Relaxed structures from a DFT study of Zn on Ga's site at the threading screw (c-type) dislocation in GaN (P63mc)

They can include metastable forms and reference structures, such as a clean host or a free molecule. Learned potentials proposed many of the starting structures, and made any amorphous part.

The defect in the dipole's cell (Ga335N336Zn, charge -1), relaxed in r2SCAN:
672
Lattice="17.5781 -19.2567 2.5678 20.6375 19.2567 -2.5087 0 0 10.3674" pbc="T T T"
N 15.38 13.299 -1.391
N 16.967 10.535 -1.338
N 23.311 10.566 -1.305
N 24.895 13.33 -1.292
N 20.138 10.554 -1.243
N 18.544 13.315 -1.188
N 21.72 13.326 -1.16
N 23.29 16.094 -0.989
Ga 13.75 8.7 -0.916
Ga 26.521 8.727 -0.893
N 20.113 16.086 -0.945
Ga 15.345 11.455 -0.8
Ga 15.345 5.95 -0.657
Ga 24.921 5.989 -0.683
Ga 16.941 8.704 -0.682
Ga 23.328 8.729 -0.669
Ga 24.925 11.476 -0.734
Ga 20.135 8.718 -0.598
Ga 18.534 11.462 -0.618
Ga 21.729 11.472 -0.597
Ga 16.929 14.213 -0.572
Ga 18.542 5.964 -0.508
Ga 21.734 5.977 -0.513
Ga 20.123 14.215 -0.459
Ga 23.319 14.222 -0.509
Ga 16.955 3.213 -0.325
Ga 20.146 3.225 -0.276
Ga 23.332 3.239 -0.347
N 4.247 3.24 -0.249
Ga 18.508 16.958 -0.238
Ga 21.698 16.965 -0.223
Ga 12.198 0.462 0.022
Ga 15.385 0.467 -0.006
Ga 18.569 0.471 0.007
Ga 21.737 0.483 0.018
Ga 24.887 0.501 -0.004
N 32.806 3.211 -0.001
N 7.493 3.229 0.06
N 9.262 0.387 0.236
Ga 2.629 2.288 0.233
Ga 23.394 -2.262 0.383
Ga 5.825 2.286 0.355
Ga 34.449 2.259 0.382
N 28.248 -3.188 0.48
Ga 13.827 -2.283 0.483
N 9.051 5.949 0.504
N 31.23 5.967 0.469
Ga 26.573 -2.219 0.602
Ga 31.241 2.216 0.625
N 29.582 3.207 0.63
N 10.62 8.702 0.697
N 29.656 8.732 0.73
Ga 24.985 -5.015 0.784
N 8.948 -3.145 0.777
N 10.737 3.213 0.81
Ga 32.864 5.008 0.844
N 7.43 -5.924 0.918
Ga 12.245 -5.023 0.908
Ga 10.635 -2.244 0.939
Ga 9.049 2.385 0.874
Ga 7.392 5.032 0.874
N 28.065 5.966 0.918
N 12.221 5.943 0.974
N 13.792 8.696 1.04
Ga 10.651 -7.771 1.139
Ga 26.569 -7.782 1.081
N 31.381 -3.168 1.141
N 26.486 8.733 1.063
Ga 28.151 -4.998 1.184
Ga 8.986 7.78 1.151
N 15.392 11.439 1.154
N 24.899 11.498 1.222
N 5.812 -3.163 1.316
N 26.496 3.177 1.326
Ga 29.71 5.009 1.301
N 15.371 5.92 1.3
N 24.901 5.959 1.272
N 16.964 8.687 1.272
N 23.313 8.724 1.285
N 18.553 11.466 1.336
Ga 29.74 -7.787 1.445
Ga 9.063 -4.985 1.362
N 13.8 3.137 1.44
Ga 10.582 5.024 1.392
N 18.551 5.934 1.447
N 21.729 5.949 1.442
N 20.138 8.708 1.356
N 21.725 11.482 1.356
N 16.976 14.227 1.382
N 23.308 14.253 1.446
Ga 7.478 -7.771 1.495
N 34.516 -3.168 1.52
Ga 29.731 -2.169 1.503
Ga 12.163 7.787 1.538
Ga 28.115 7.797 1.537
N 20.137 14.238 1.495
N 16.972 3.166 1.633
N 23.332 3.184 1.611
Ga 13.756 10.538 1.647
Ga 31.323 -5.029 1.679
N 7.161 -0.371 1.665
N 20.153 3.18 1.68
Ga 26.522 10.564 1.713
N 18.546 16.995 1.715
N 21.711 17.002 1.731
Ga 5.875 -5.031 1.784
N 4.161 -0.39 1.807
N 28.248 0.343 1.77
Ga 28.125 2.263 1.811
Ga 26.531 5.05 1.802
Ga 15.346 7.783 1.84
Ga 24.93 7.809 1.843
Ga 15.367 13.257 1.84
Ga 7.395 -2.253 1.89
N 1.019 -0.408 1.856
N 32.867 -0.371 1.875
N 36.061 -0.41 1.925
Ga 13.751 5.028 1.87
Ga 16.95 10.528 1.893
Ga 23.333 10.56 1.925
Ga 24.927 13.318 1.936
N 12.251 0.29 1.978
N 15.414 0.395 1.951
N 18.588 0.418 1.964
N 21.774 0.426 1.976
N 24.978 0.412 1.963
Ga 18.545 7.791 1.997
Ga 21.738 7.805 1.999
Ga 20.138 10.548 1.988
Ga 18.539 13.29 2.041
Ga 32.89 -2.289 2.149
N 29.529 -0.277 2.109
Ga 12.23 2.219 2.057
Ga 16.951 5.042 2.099
Ga 23.34 5.057 2.079
Ga 21.731 13.303 2.069
Ga 4.246 -2.279 2.189
N 2.617 2.351 2.189
Ga 20.147 5.051 2.162
Ga 23.318 16.058 2.237
N 15.394 -16.03 2.305
N 18.608 -16.024 2.252
N 17.018 -2.337 2.281
N 20.211 -2.326 2.264
N 23.416 -2.322 2.344
Ga 8.804 0.343 2.311
Ga 15.382 2.288 2.319
Ga 24.947 2.309 2.273
N 34.441 2.342 2.343
N 5.803 2.38 2.304
Ga 20.122 16.044 2.282
N 13.838 -2.361 2.435
Ga 18.567 2.3 2.399
Ga 21.757 2.308 2.396
N 16.999 -13.29 2.502
N 20.21 -13.285 2.511
N 18.615 -5.071 2.487
N 21.814 -5.063 2.536
N 18.608 -10.549 2.607
N 17.011 -7.813 2.631
N 20.213 -7.807 2.618
N 15.42 -5.08 2.585
N 26.654 -2.346 2.592
Ga 2.596 0.461 2.591
Ga 5.714 0.474 2.586
N 31.226 2.426 2.626
N 13.787 -13.293 2.651
N 23.424 -13.29 2.693
N 15.402 -10.554 2.683
N 21.815 -10.547 2.685
N 25.013 -5.053 2.741
Ga 17.009 -0.453 2.702
Ga 20.189 -0.444 2.705
Ga 23.383 -0.43 2.733
Ga 26.607 -0.425 2.745
Ga 34.466 0.44 2.691
Ga 31.34 0.545 2.693
Ga 37.646 0.452 2.668
Ga 17.009 -16.975 2.802
N 13.813 -7.815 2.795
N 23.414 -7.802 2.757
Ga 13.847 -0.459 2.755
N 8.962 2.269 2.83
N 7.421 5.059 2.828
N 32.846 5.078 2.801
N 25.016 -10.552 2.918
N 12.2 -10.537 2.907
N 12.233 -5.09 2.861
N 10.68 -2.421 2.899
N 26.603 -7.801 3.037
Ga 18.621 -3.2 2.98
Ga 21.812 -3.186 3.016
Ga 4.199 3.212 2.977
Ga 15.412 -14.231 3.123
Ga 18.604 -14.222 3.06
Ga 21.791 -14.22 3.148
N 10.61 -7.771 3.097
N 28.205 -5.069 3.144
Ga 15.447 -3.21 3.068
Ga 10.717 -0.535 3.108
N 9.032 7.766 3.109
Ga 17.014 -11.473 3.236
Ga 20.201 -11.466 3.24
Ga 17.03 -5.961 3.205
Ga 20.213 -5.95 3.183
Ga 25.015 -3.162 3.187
Ga 32.862 3.193 3.22
Ga 15.43 -8.722 3.341
Ga 18.615 -8.712 3.257
Ga 21.799 -8.705 3.324
Ga 23.397 -5.939 3.312
N 9.01 -4.991 3.323
Ga 7.376 3.179 3.273
N 29.631 5.039 3.262
Ga 13.825 -11.476 3.385
Ga 23.384 -11.467 3.404
N 29.787 -7.802 3.403
Ga 13.855 -5.975 3.384
Ga 12.303 -3.241 3.365
N 10.627 4.971 3.354
Ga 24.977 -8.71 3.539
N 7.433 -7.753 3.453
N 29.94 -2.492 3.463
N 12.205 7.752 3.496
N 28.068 7.798 3.495
Ga 12.239 -8.707 3.568
Ga 26.561 -5.949 3.606
N 31.419 -5.093 3.628
N 13.792 10.527 3.603
Ga 10.649 -11.472 3.676
Ga 10.656 -5.935 3.726
N 5.844 -4.98 3.742
Ga 28.198 -3.23 3.696
Ga 8.979 5.927 3.728
Ga 31.286 5.942 3.692
N 26.488 10.566 3.668
N 7.428 -2.172 3.849
N 27.949 2.26 3.785
N 13.796 4.986 3.828
N 26.458 5.049 3.757
N 15.377 7.763 3.796
N 24.894 7.807 3.797
N 16.967 10.534 3.846
N 15.381 13.299 3.792
Ga 9.063 -8.698 3.898
Ga 28.151 -8.712 3.869
Ga 29.621 3.208 3.862
Ga 10.573 8.702 3.924
N 20.138 10.554 3.941
N 23.312 10.565 3.879
N 24.895 13.33 3.892
Ga 29.749 -5.966 4.031
Ga 9.079 -3.166 3.981
N 12.242 2.177 4.001
Ga 10.566 3.139 4.003
N 23.303 5.04 4.033
N 18.553 7.78 3.95
N 21.724 7.797 3.953
Ga 29.702 8.717 3.957
N 18.544 13.315 3.996
N 21.72 13.326 4.024
Ga 7.477 -5.932 4.145
N 32.986 -2.262 4.098
N 4.253 -2.233 4.144
Ga 29.726 -0.72 4.145
N 16.966 5.012 4.053
N 20.139 5.028 4.116
Ga 28.105 5.968 4.149
N 24.867 2.28 4.225
Ga 12.154 5.933 4.201
N 20.112 16.086 4.238
N 23.29 16.094 4.194
N 15.383 2.247 4.273
N 21.726 2.276 4.35
Ga 13.75 8.701 4.268
Ga 26.522 8.727 4.291
Ga 31.389 -3.306 4.391
N 18.558 2.265 4.353
Ga 15.345 11.455 4.384
Ga 24.925 11.476 4.45
Ga 5.894 -3.176 4.54
N 2.642 0.501 4.543
N 5.847 0.534 4.518
Ga 15.345 5.95 4.527
Ga 24.922 5.987 4.5
Ga 16.941 8.704 4.501
Ga 23.329 8.728 4.514
N 34.49 0.482 4.646
N 37.669 0.491 4.623
Ga 26.5 3.255 4.551
Ga 20.135 8.718 4.586
Ga 18.534 11.462 4.566
Ga 21.73 11.471 4.586
Ga 16.929 14.213 4.611
Ga 34.515 -3.225 4.746
N 13.777 -0.508 4.711
N 16.978 -0.49 4.657
N 20.16 -0.482 4.66
N 23.317 -0.479 4.687
N 26.405 -0.485 4.71
N 31.307 0.421 4.651
Ga 13.744 3.2 4.663
Ga 18.542 5.964 4.676
Ga 21.734 5.977 4.671
Ga 20.123 14.215 4.725
Ga 23.319 14.222 4.675
N 17.003 -16.917 4.759
Ga 23.328 3.24 4.839
N 18.603 -3.226 4.935
Ga 7.504 -0.404 4.903
Ga 28.009 0.512 4.927
N 4.247 3.24 4.934
Ga 16.955 3.213 4.859
Ga 20.146 3.224 4.908
Ga 18.508 16.959 4.946
N 18.603 -14.175 5.014
N 15.395 -3.231 5.025
N 21.81 -3.221 4.974
Ga 4.254 -0.449 5.041
Ga 21.698 16.965 4.961
N 15.403 -14.181 5.079
N 21.8 -14.167 5.102
N 20.216 -5.963 5.138
Ga 1.05 -0.461 5.084
Ga 32.881 -0.499 5.09
N 10.465 -0.405 5.089
N 17.006 -11.443 5.19
N 20.209 -11.438 5.194
N 18.612 -8.703 5.211
N 17.008 -5.967 5.159
N 25.024 -3.215 5.15
Ga 36.077 -0.474 5.15
Ga 12.198 0.462 5.206
Ga 15.387 0.467 5.178
Ga 18.572 0.47 5.191
Ga 21.745 0.482 5.201
Ga 24.891 0.511 5.181
N 7.493 3.229 5.244
N 32.807 3.21 5.182
N 13.804 -11.444 5.34
N 15.406 -8.705 5.296
N 21.817 -8.704 5.279
N 13.798 -5.962 5.34
N 23.424 -5.962 5.269
N 12.169 -3.205 5.329
N 23.411 -11.449 5.358
N 9.262 0.387 5.42
Ga 2.629 2.288 5.417
Ga 15.408 -16.063 5.531
Ga 18.596 -16.051 5.479
N 12.2 -8.701 5.525
N 25.018 -8.718 5.496
Ga 17.012 -2.284 5.509
Ga 20.202 -2.278 5.492
Ga 5.825 2.286 5.538
N 10.608 -11.461 5.633
N 26.623 -5.958 5.565
Ga 23.393 -2.262 5.57
Ga 34.451 2.259 5.567
Ga 17.008 -13.304 5.731
Ga 20.192 -13.296 5.74
N 10.592 -5.934 5.685
Ga 18.615 -5.034 5.716
N 28.254 -3.174 5.658
Ga 13.827 -2.283 5.667
N 9.051 5.949 5.688
N 31.23 5.968 5.651
Ga 18.607 -10.545 5.836
N 28.2 -8.728 5.827
Ga 20.207 -7.785 5.848
Ga 15.429 -5.038 5.815
Ga 21.804 -5.025 5.765
Ga 26.574 -2.227 5.804
Ga 31.248 2.226 5.826
N 29.585 3.212 5.808
Ga 13.827 -13.305 5.877
Ga 23.376 -13.301 5.919
Ga 15.422 -10.549 5.913
Ga 21.794 -10.541 5.914
N 9.021 -8.698 5.855
Ga 17.02 -7.792 5.861
N 10.619 8.702 5.88
N 29.656 8.732 5.914
Ga 13.834 -7.792 6.025
Ga 23.394 -7.782 5.985
N 29.794 -5.955 5.988
Ga 24.987 -5.009 5.969
N 8.948 -3.145 5.96
N 10.737 3.213 5.994
Ga 32.865 5.009 6.028
Ga 24.979 -10.551 6.145
Ga 12.237 -10.547 6.134
N 7.43 -5.924 6.102
Ga 12.245 -5.023 6.092
Ga 10.635 -2.244 6.122
Ga 9.049 2.385 6.058
Ga 7.392 5.032 6.058
N 28.063 5.966 6.103
N 12.221 5.944 6.157
N 13.792 8.696 6.224
N 26.485 8.733 6.247
Ga 10.65 -7.772 6.323
Ga 26.57 -7.778 6.265
N 31.386 -3.169 6.322
Ga 8.985 7.78 6.335
N 15.392 11.439 6.338
Ga 28.154 -4.991 6.368
N 24.899 11.498 6.405
Ga 9.063 -4.985 6.546
N 5.812 -3.163 6.5
N 26.477 3.186 6.499
Ga 29.712 5.015 6.486
N 15.371 5.92 6.484
N 24.898 5.962 6.454
N 16.964 8.687 6.456
N 20.137 8.708 6.54
N 23.312 8.725 6.468
N 18.553 11.466 6.52
N 21.724 11.482 6.54
Ga 29.74 -7.785 6.629
N 13.8 3.137 6.624
Ga 10.582 5.024 6.576
N 18.551 5.933 6.631
N 21.728 5.949 6.625
N 16.976 14.228 6.566
N 23.308 14.253 6.629
Ga 7.478 -7.772 6.679
N 34.516 -3.167 6.704
Ga 29.737 -2.19 6.715
Ga 12.163 7.788 6.721
Ga 28.114 7.798 6.722
N 20.137 14.238 6.678
N 7.161 -0.371 6.848
N 16.972 3.165 6.816
N 23.331 3.184 6.796
Ga 13.756 10.538 6.83
Ga 31.326 -5.029 6.866
N 28.244 0.364 6.904
N 20.153 3.179 6.864
Ga 26.522 10.564 6.896
N 18.547 16.995 6.899
N 21.712 17.002 6.915
Ga 5.875 -5.031 6.968
N 1.018 -0.408 7.039
N 4.161 -0.39 6.991
Ga 28.118 2.308 7.004
Ga 26.525 5.053 6.99
Ga 15.346 7.783 7.024
Ga 24.929 7.81 7.027
Ga 15.368 13.258 7.024
Ga 7.395 -2.253 7.073
N 32.855 -0.369 7.063
N 36.057 -0.409 7.109
N 15.414 0.394 7.134
N 18.59 0.418 7.147
N 24.991 0.409 7.145
Ga 13.751 5.028 7.054
Ga 16.95 10.528 7.076
Ga 23.332 10.56 7.109
Ga 24.927 13.318 7.119
N 12.251 0.29 7.162
N 21.779 0.424 7.158
Ga 12.23 2.219 7.24
Ga 18.544 7.791 7.181
Ga 21.738 7.805 7.183
Ga 20.138 10.548 7.171
Ga 18.539 13.29 7.225
Ga 32.891 -2.287 7.336
N 29.518 -0.278 7.253
Ga 16.951 5.042 7.282
Ga 20.147 5.051 7.346
Ga 23.339 5.057 7.264
Ga 21.731 13.303 7.253
N 18.608 -16.024 7.435
Ga 4.246 -2.28 7.372
N 20.212 -2.326 7.448
N 2.617 2.351 7.373
Ga 23.319 16.058 7.421
N 15.395 -16.03 7.488
N 17.019 -2.337 7.464
N 23.42 -2.322 7.53
Ga 8.804 0.343 7.494
Ga 15.382 2.288 7.503
Ga 24.946 2.308 7.462
N 34.441 2.342 7.526
N 5.803 2.379 7.488
Ga 20.122 16.044 7.466
N 13.838 -2.361 7.619
Ga 18.567 2.3 7.582
Ga 21.756 2.308 7.58
N 16.999 -13.29 7.686
N 20.21 -13.285 7.695
N 18.615 -5.071 7.67
N 21.815 -5.062 7.719
N 13.788 -13.293 7.835
N 18.608 -10.549 7.79
N 17.011 -7.813 7.814
N 20.213 -7.807 7.802
N 15.42 -5.08 7.769
N 26.662 -2.347 7.774
Ga 2.595 0.461 7.774
Ga 5.714 0.473 7.769
N 31.227 2.42 7.813
N 23.424 -13.29 7.876
N 15.402 -10.554 7.867
N 21.815 -10.546 7.869
N 23.415 -7.801 7.94
N 25.014 -5.05 7.923
Ga 13.847 -0.459 7.938
Ga 17.009 -0.453 7.886
Ga 20.191 -0.444 7.889
Ga 23.39 -0.429 7.92
Ga 34.459 0.44 7.875
Ga 31.31 0.533 7.896
Ga 37.644 0.452 7.852
Ga 17.009 -16.975 7.986
N 13.813 -7.815 7.978
N 12.233 -5.09 8.044
Ga 26.614 -0.427 7.988
N 8.962 2.269 8.013
N 7.421 5.059 8.012
N 32.847 5.077 7.984
N 25.016 -10.552 8.101
N 12.2 -10.537 8.09
N 10.68 -2.421 8.083
Ga 18.604 -14.222 8.243
N 26.603 -7.801 8.221
Ga 18.622 -3.2 8.164
Ga 21.814 -3.186 8.201
Ga 4.199 3.212 8.161
Ga 15.412 -14.231 8.307
Ga 21.791 -14.22 8.332
N 10.61 -7.771 8.28
N 28.205 -5.068 8.327
Ga 15.447 -3.21 8.252
Ga 10.717 -0.535 8.292
N 9.032 7.765 8.293
Ga 17.014 -11.473 8.42
Ga 20.201 -11.466 8.424
Ga 18.615 -8.712 8.441
Ga 17.031 -5.961 8.388
Ga 20.214 -5.949 8.367
Ga 25.02 -3.16 8.379
Ga 32.862 3.191 8.405
N 29.641 5.052 8.445
Ga 15.431 -8.722 8.525
Ga 21.8 -8.705 8.508
Ga 23.398 -5.938 8.496
N 9.01 -4.991 8.507
Ga 12.304 -3.241 8.549
Ga 7.375 3.179 8.456
N 10.627 4.97 8.538
Ga 13.825 -11.475 8.569
Ga 23.384 -11.467 8.587
N 7.433 -7.753 8.637
N 29.787 -7.801 8.586
Ga 13.855 -5.975 8.567
N 29.944 -2.489 8.639
Ga 24.977 -8.709 8.723
N 12.205 7.751 8.68
N 28.068 7.801 8.678
Ga 12.239 -8.707 8.752
Ga 26.562 -5.948 8.79
N 31.42 -5.092 8.814
N 13.792 10.526 8.786
Ga 10.649 -11.471 8.859
Ga 10.656 -5.935 8.909
N 5.844 -4.98 8.926
Ga 28.207 -3.229 8.89
N 27.966 2.317 8.918
N 26.455 5.057 8.943
Ga 8.979 5.926 8.912
Ga 31.291 5.948 8.878
N 26.487 10.567 8.852
N 7.428 -2.172 9.032
Ga 29.625 3.22 9.047
N 13.796 4.985 9.011
N 15.377 7.763 8.98
N 24.893 7.81 8.981
Ga 9.063 -8.698 9.082
Ga 28.151 -8.711 9.053
N 18.553 7.78 9.134
N 21.724 7.797 9.136
Ga 10.573 8.701 9.108
Ga 29.703 8.718 9.141
Ga 29.749 -5.965 9.215
Ga 9.079 -3.166 9.165
N 12.242 2.177 9.185
Ga 10.566 3.139 9.186
N 16.966 5.012 9.237
N 23.303 5.041 9.217
Ga 7.477 -5.931 9.329
N 32.988 -2.261 9.284
N 4.253 -2.233 9.328
N 20.138 5.029 9.299
Ga 28.107 5.97 9.33
Ga 29.657 -0.721 9.383
N 24.876 2.281 9.413
Ga 12.154 5.933 9.384
N 15.383 2.247 9.457
N 18.558 2.266 9.537
N 21.726 2.277 9.533
Ga 31.386 -3.3 9.575
Ga 5.894 -3.176 9.724
N 2.642 0.501 9.727
N 5.847 0.534 9.702
Ga 26.518 3.251 9.731
N 16.976 -0.49 9.84
N 20.153 -0.482 9.843
N 31.301 0.426 9.846
N 34.492 0.483 9.829
N 37.669 0.491 9.806
Ga 13.744 3.2 9.846
N 17.003 -16.917 9.943
Ga 34.516 -3.224 9.93
N 13.776 -0.508 9.894
N 23.299 -0.478 9.87
N 26.354 -0.535 9.907
N 18.602 -3.226 10.119
Ga 7.505 -0.404 10.087
Zn 27.964 0.576 10.116
N 18.603 -14.176 10.198
N 15.395 -3.231 10.208
N 21.807 -3.223 10.158
Ga 4.254 -0.449 10.224
N 15.404 -14.182 10.263
N 21.8 -14.167 10.285
N 17.008 -5.967 10.343
N 20.214 -5.964 10.322
N 25.017 -3.23 10.338
Ga 1.051 -0.461 10.267
Ga 32.879 -0.495 10.267
Ga 36.077 -0.473 10.333
N 10.464 -0.405 10.273
N 17.006 -11.443 10.374
N 20.208 -11.439 10.378
N 18.611 -8.704 10.394
N 23.411 -11.45 10.542
N 13.805 -11.444 10.524
N 15.406 -8.705 10.479
N 21.816 -8.706 10.462
N 13.798 -5.962 10.524
N 23.421 -5.967 10.453
N 12.168 -3.205 10.512
Ga 15.408 -16.063 10.715
Ga 18.596 -16.052 10.663
N 12.201 -8.699 10.708
N 25.017 -8.721 10.679
N 26.621 -5.965 10.749
Ga 17.011 -2.284 10.693
Ga 20.201 -2.278 10.675
N 10.611 -11.456 10.816
Ga 17.008 -13.305 10.915
Ga 20.192 -13.296 10.924
N 10.592 -5.933 10.869
Ga 18.615 -5.034 10.9
Ga 21.804 -5.026 10.948
Ga 18.607 -10.545 11.02
N 9.021 -8.696 11.038
N 28.2 -8.73 11.011
Ga 17.02 -7.792 11.045
Ga 20.207 -7.786 11.031
Ga 15.429 -5.038 10.999
Ga 13.827 -13.306 11.061
Ga 23.375 -13.302 11.102
Ga 15.422 -10.549 11.096
Ga 21.793 -10.542 11.098
Ga 13.834 -7.791 11.208
Ga 23.392 -7.784 11.169
N 29.794 -5.959 11.172
Ga 24.979 -10.553 11.329
Ga 12.239 -10.545 11.318
